Simulation summary

At the DFT-r2SCAN level, Y2ScSe3 (Immm) (remark: metallic, and in good metals electrons carry most of the heat) shows a bulk over shear modulus of 2.19, a longitudinal sound speed of 4.94 km/s, a transverse sound speed of 2.63 km/s, a mean sound speed of 2.94 km/s, a Debye temperature of 309 K and a minimum lattice thermal conductivity of 0.71 W/(m K).
According to DFT-r2SCAN, PuMgBe2H8 (P-3) has a volume of 9 Å³/atom.
According to DFT-r2SCAN, Ba2Ag (C2/m, no. 12) has a shear modulus of 7.5 GPa, a Young's modulus of 19.0 GPa, a Poisson ratio of 0.26, a density of 4.57 g/cm³, a hydrostatic bulk modulus of 13.0 GPa and a universal anisotropy index of 0.37.
At the DFT-r2SCAN level, LaY4Sc (C2/m) shows a log moment slope with log volume of 1.89 and a hydrostatic bulk modulus of 35.9 GPa.